Calculated properties

## RuPt3Cu2Al6 [I4mm]
HISS results
remark: doubtful: the cell and its end members may not have kept one structure
mixing energy relative to Ru2CuAl3 and Pt2CuAl3 in the P4/mmm structure: -14.30 meV/atom